Simulation summary

compound	symmetry	functional	CBM effective mass [m0]
Mg$_{2}$GeSiN$_{4}$	#4	GGA-PBE	0.30
Y2ScGaN4	R3m	GGA-PBE	0.30